With r2SCAN, we obtain for Mg2ZnNiO4 (Pm) (remark: doubtful: the cell and its end members may not have kept one structure) an enthalpy of mixing ΔH_mix from the P3m1 end members MgZnO₂ and MgNiO₂ of 23.11 meV per atom.
With AM05+U, we obtain for Mg₄Zn₃NiO₈ (P3m1) (remark: doubtful: it includes the strain energy of another functional's geometry) an enthalpy of mixing ΔH_mix from the P3m1 end members MgZnO₂ and MgNiO₂ of -6.920 meV per atom.